Task: estimate the r²SCAN result for ScZn4Ga2 in Cmmm.
Answer: Sc 3d partial density of states at the Fermi level per eV per Sc atom 0.76, Zn 3d partial density of states at the Fermi level per eV per Zn atom 0.010, Ga 4s partial density of states at the Fermi level per eV per Ga atom 0.061 and Ga 4p partial density of states at the Fermi level per eV per Ga atom 0.27